Formula & Space group & Method & Remark & Result \\
\hline
SmAlO3 & Imma & r2SCAN & 4f moments left out & total magnetic moment per atom 0.00 Bohr magnetons per atom \\
tetradymite-type Hf2PTe2 & R-3m & r2SCAN & - & formation energy per atom -1.17 eV/atom \\